Calculations on the etch step *YF2 + HCl(g) → *YF2-Cl + H (on 1 O) (HCl splitting its H-Cl bond) on fluorinated cubic bixbyite Y2O3(111) with F density 9.3 nm⁻² (r(Y–O) 2.20, 2.22, 2.28 and 2.33 Å, r(Y–F) 2.29 and 2.38 Å in the initial state, 1.94 nm² cell) with r²SCAN+rVV10 (remark: the surface has many forms, and lower ones may exist; charges from the smooth valence density) yield a combined Bader charge of the atoms originally in the gas phase, with the products still adsorbed of -0.09 e.

Calculations on the reaction Si2H6(g) → SiH3* + SiH3* (dissociative adsorption; SiH3 goes to the Al atom and SiH3 to the As atom) at two bonded surface atoms (bare Al and bare As) on clean AlAs(110) (1.36 nm² cell) with r²SCAN+rVV10 (remark: charges from the smooth valence density) yield a Q_Bader (gas-derived atoms, transition state) of -0.25 e and a Q_Bader (gas-derived atoms, adsorbed products) of -0.16 e.

Calculations on the etch step (*N)2(*NH)HfF + HCl(g) → (*N)2HfClF···*NH2 (HCl adding across the Hf-N back bond (to *NH); Hf in place of the reacting Si atom; the site also has a dative bond to *NH) on β-Si3N4(0001) (NH2: 6.0 nm⁻², NH: 6.0 nm⁻²) (cell area 1.50 nm²) with r²SCAN+rVV10 (remark: charges from the smooth valence density) yield a total Bader charge of the atoms that came from the gas (after the step, with any gaseous product gone) of -0.24 e.

With r²SCAN+rVV10, we obtain for the reaction N2H4 → NHNH2* + H* (dissociative adsorption) on bare (0001) face of low quartz (SiO2) terminated by siloxane groups (cell area 1.44 nm²) (remark: the saddle covers only part of the step; the saddle may be that of another motion; charges from the smooth valence density) a Q_Bader (gas-derived atoms, transition state) of -0.04 e.

With r²SCAN+rVV10, we obtain for the etch step Cl2(g) → Cl (on 1 La) + Cl (on 2 La and 1 O) (Cl2 breaking its Cl-Cl bond) on bare hexagonal La2O3(0001) (1.20 nm² cell) (remark: the molecule's bond ends only stretched, and its full parting wasn't followed; charges from the smooth valence density) a combined Bader charge of the atoms originally in the gas phase, with the products still adsorbed of -0.53 e.

Calculations on the etch step COF2(g) → COF (on 1 Al and 1 N) + F (on 1 Al), with the surface's Al-N formed, and Al-N parted (COF2 breaking its C-F bond) on bare AlN(10-10) (0.93 nm² cell) with r²SCAN+rVV10 (remark: crowded by its periodic images; charges from the smooth valence density) yield a combined Bader charge of the atoms originally in the gas phase, with the products still adsorbed of -0.68 e.

Calculations on the etch step CH2F2(g) → CH2F (on 1 O and 1 Zn) + F (on 1 Zn), with the surface's Zn-O formed, and Zn-O parted (CH2F2 breaking its C-F bond) on bare wurtzite ZnO(10-10) (1.34 nm² cell) with r²SCAN+rVV10 (remark: charges from the smooth valence density) yield a combined Bader charge at the saddle point of the atoms originally in the gas phase of -0.11 e and a combined Bader charge of the atoms originally in the gas phase, with the products still adsorbed of -0.19 e.

With r²SCAN+rVV10, we obtain for the reaction Te(C2H5)2(g) → TeC2H5* + C2H5* (dissociative adsorption; TeC2H5 goes to the Ga atom and C2H5 to the P atom) at two bonded surface atoms (bare Ga and bare P) on bare GaP(110) (cell area 1.25 nm²) (remark: charges from the smooth valence density) a Q_Bader (gas-derived atoms, transition state) of 0.11 e and a Q_Bader (gas-derived atoms, adsorbed products) of -0.58 e.